{"compound": "In₆TeSe₂S₃", "space_group": "Cm", "system": "two-dimensional structure, thickness 1 layer", "method": "MACE-MPA-0+D3(BJ) (machine-learned potential)", "formation energy from the elements [eV atom⁻¹]": -0.44}
{"compound": "ordered Al₀.₂In₀.₆Ga₀.₂P₀.₆As₀.₄", "space_group": "Pm", "method": "GGA-PBE", "remark": "doubtful: it includes the strain energy of another functional's geometry", "formation energy from the elements [eV atom⁻¹]": -0.30}
{"compound": "BiSrSbO₆", "space_group": "P312", "method": "GGA-PBEsol", "formation energy from the elements [eV atom⁻¹]": -1.69}
{"compound": "ordered AgBr₀.₂₅Cl₀.₂₅I₀.₅", "space_group": "I4mm", "method": "PBE+D3", "remark": "doubtful: it includes the strain energy of another functional's geometry", "formation energy from the elements [eV atom⁻¹]": -0.41}
{"compound": "TiGeSi", "space_group": "F222", "method": "RPBE", "remark": "doubtful: it includes the strain energy of another functional's geometry", "formation energy from the elements [eV atom⁻¹]": -0.42}
{"compound": "CrTiBr₂Cl₄", "system": "two-dimensional structure", "method": "PET-OMat-S (machine-learned potential)", "formation energy from the elements [eV atom⁻¹]": -1.44}
{"compound": "ordered Sn₀.₅Ge₀.₅Te₁.₂₅Se₀.₇₅", "system": "two-dimensional structure", "method": "LDA", "remark": "doubtful: it includes the strain energy of another functional's geometry", "formation energy from the elements [eV atom⁻¹]": 0.02}
{"compound": "WC-type NbN", "space_group": "P6̄m2", "method": "GGA-PBEsol", "remark": "doubtful: it includes the strain energy of another functional's geometry", "formation energy from the elements [eV atom⁻¹]": -1.35, "expt.": "NbN (phase not stated): formation enthalpy -237.7 kJ/mol (298 K)"}
{"compound": "HfBr₄", "space_group": "P2/c", "method": "PET-OMAD-S+D3(BJ) (machine-learned potential)", "formation energy from the elements [eV atom⁻¹]": -1.65, "expt.": "HfBr4 (Pa-3): formation enthalpy -767.3 kJ/mol (298.15 K)"}
{"compound": "InGaAl2SiO8", "space_group": "Cm", "method": "GGA-PBE", "formation energy from the elements [eV atom⁻¹]": -2.33}
{"compound": "ordered Zr₀.₅Ti₀.₅N", "space_group": "P4/mmm", "method": "GGA-PBEsol", "formation energy from the elements [eV atom⁻¹]": -1.88}
{"compound": "Ge₇C", "space_group": "P3̄m1", "method": "PET-OMat-S (machine-learned potential)", "formation energy from the elements [eV atom⁻¹]": 0.34}